Simulation summary

According to PET-MAD-S 1.6 (machine-learned potential), tetratantalum hafnium pentacarbide in #12 (-2.4% uniaxial deformation along [010], cell otherwise fixed) has an energy relative to the unstrained cell of 9.336 meV/atom and a uniaxial stress, positive in tension of -11.18 GPa.
According to PET-OMat-S (machine-learned potential), purple plague (gold dialuminide) (+1.6% uniaxial deformation along [001], cell otherwise fixed) has an energy relative to the unstrained cell of 0.719 meV/atom and a uniaxial stress, positive in tension of 0.752 GPa.
At the GGA-PBEsol level, ScAlB2N4 in #6 (ε_[001] = -2%, uniaxial) shows an energy relative to the unstrained cell of 3.100 meV/atom and a uniaxial stress, positive in tension of -5.697 GPa.
According to PET-MAD-S 1.6 (machine-learned potential), Sc6GaN7 in #71 (-1% biaxial strain parallel to (100)) has an energy relative to the unstrained cell of 3.328 meV/atom and a mean in-plane stress, positive in tension of -4.920 GPa.
According to PET-OMAD-S (machine-learned potential), GeSi2N4 in #6 (+2% uniaxial deformation along [010], cell otherwise fixed) has an energy relative to the unstrained cell of 6.066 meV/atom and a uniaxial stress, positive in tension of 8.658 GPa.
At the PET-MAD-S 1.6 (machine-learned potential) level, Ta2O5 in Cmmm (+1.2% biaxial strain in the (010) plane) shows an energy relative to the unstrained cell of 6.201 meV/atom and a mean in-plane stress, positive in tension of 5.793 GPa.
According to r²SCAN, hafnium germanate in #65 ([001], [100] shear strain component = +3.6%) has an energy relative to the unstrained cell of 8.008 meV/atom and a shear stress of 6.538 GPa.
At the PBE+D3(BJ) level, SnGeSSe3 in #6 (+0.8% biaxial strain parallel to (001)) shows an energy relative to the unstrained cell of 1.007 meV/atom and a mean in-plane stress, positive in tension of 0.939 GPa.
At the GGA-PBEsol level, ordered Ge0.5Si0.5O2 in #150 (+2% (0001) biaxial strain, out-of-plane dimension fixed) shows an energy relative to the unstrained cell of 2.612 meV/atom and a mean in-plane stress, positive in tension of 1.327 GPa.
According to MACE-MPA-0 (machine-learned potential), NiAuSn8 in #21 (+2% biaxial strain parallel to (001)) has an energy relative to the unstrained cell of 5.197 meV/atom and a mean in-plane stress, positive in tension of 1.626 GPa.
At the PET-OMat-S (machine-learned potential) level, RbAu in Pm-3m (+1.5% biaxial strain in the (001) plane) shows an energy relative to the unstrained cell of 1.226 meV/atom and a mean in-plane stress, positive in tension of 0.355 GPa.
At the MACE-MPA-0 (machine-learned potential) level, Sn3Pb3Si2 in #156 (ε_[1-100] = -1%, uniaxial) shows an energy relative to the unstrained cell of 0.407 meV/atom and a uniaxial stress, positive in tension of -0.388 GPa.
According to PET-OMAD-S (machine-learned potential), RuCu2Al6 in #139 (+3% biaxial strain parallel to (001)) has an energy relative to the unstrained cell of 12.61 meV/atom and a mean in-plane stress, positive in tension of 3.974 GPa.
At the PET-OMat-S+D3(BJ) (machine-learned potential) level, WMoS2Te2 in #156 (+1.5% biaxial strain parallel to (0001)) shows an energy relative to the unstrained cell of 6.448 meV/atom and a mean in-plane stress, positive in tension of 3.237 GPa.
At the GGA-PBE level, α-germanium(II) telluride in #160 (-1.6% biaxial strain parallel to (10-10)) shows an energy relative to the unstrained cell of 2.777 meV/atom and a mean in-plane stress, positive in tension of -0.964 GPa.
At the SCAN level, an ultrathin sheet of InGaSSe (both in-plane lattice constants changed by +1.5%) shows an energy relative to the unstrained cell of 3.617 meV/atom and a mean in-plane stress, positive in tension of 1.284 N/m.